formula & space group & case & functional & remark & solution energy relative to the elemental solute [eV] & volume change [Å³ per solute atom] \\
\hline
cubic W & Pm3̄n & single titanium impurity atom & r²SCAN & it replaces W & -0.35 & -0.3 \\